DFT results

Crystal, Space group, Case, Method, Remark, Result
tetragonal NaS2 (sodium tetrasulfide), "I-42d, no. 122", "(001) surface plane, terminated by 2 S, with Na, 2 S and 2 Na beneath", DFT (r2SCAN), -, filled surface-state position with respect to the VB maximum 0.52 eV; mean of the two principal surface stresses (tension positive) 0.2 N/m
monoclinic YBiO4, "P2/c, no. 13", "Bi self-interstitial (Bi_{i}), chemical potential limit: equilibrium with host decomposition phases", r2SCAN with HSE06 band edges, further charges may be stable, defect formation enthalpy with the Fermi energy at midgap 2.32 eV